tetragonal Ni5Sc4Sr(110) surface [#123] (9.0 Å thick film) was studied in DFT-HSE06, where its vacuum work function equals 3.06 eV.

Within DFT-r2SCAN, tetragonal Al4GeRh(110) surface [#141] (6.3 Å thick film) is found to have a vacuum work function of 4.50 eV.

Within r²SCAN+SOC, the (100) surface of TiNb7 [I4/mmm] (9.2 Å film) is found to have a vacuum work function of 4.59 eV.

Within HISS+SOC, monoclinic CoTeY3(010) surface [#11] (9.7 Å thick film) is found to have a vacuum work function of 3.05 eV.

A (100) surface slab of GeZr2 (thickness ≈ 8 Å) was studied in DFT-PBEsol, where its vacuum work function equals 3.63 eV.

L12 Co3V(311) surface (5.2 Å thick film) was studied in DFT-PBEsol (remark: doubtful), where its vacuum work function equals 4.48 eV.

A (100) surface slab of FeMoNiPt (thickness ≈ 7 Å) was studied in DFT-PBEsol, where its vacuum work function equals 4.80 eV.

The (001) surface of Hf2N [Pnnm] (6.4 Å film) was studied in HISS+SOC, where its vacuum work function equals 3.33 eV.

Within MGGAC, tetragonal CaGePtSi2(100) surface [#107] (10.7 Å thick film) is found to have a vacuum work function of 4.14 eV.

Within DFT-PBEsol, a germanium-on-gallium substitution (site 2 of 6) in a sheet of Ga6SeTe5 (1-in-18 replacement) (remark: doubtful) is found to have a vacuum work function of 4.18 eV.

Within DFT-PBEsol, a nitrogen-on-oxygen substitution in a sheet of Br2CdO2Sn2 (N doping level: 25%) is found to have a vacuum work function of 5.64 eV.

orthorhombic AlGa4La(110) surface [#63] (4.3 Å thick film) was studied in DFT-PBEsol, where its vacuum work function equals 3.41 eV.